## free pair of neutral titanium and technetium atoms, lowest electronic state found, relative to the separated-atom limit
scalar-relativistic Hartree-Fock results
remark: not checked against measurements
interaction energy (1.2 Å apart): 39.08 eV
interaction energy (1.3 Å apart): 24.03 eV
interaction energy (1.4 Å apart): 15.21 eV
interaction energy (1.5 Å apart): 10.27 eV
interaction energy (1.6 Å apart): 7.372 eV
interaction energy (1.8 Å apart): 3.903 eV

## a-Si:H (10% H, H12Si108 cell), reaction Si-H + HF → Si-F + H2 of one molecule with one Si-H bond, for the bond with the lowest-energy transition state found
r²SCAN+rVV10 results
remark: barely checked against measurements; a learned potential made the glass; probably about 0.2 eV too low, to judge by coupled cluster on molecules
activation barrier (from the molecule's lowest state beside the bond): 1.32 eV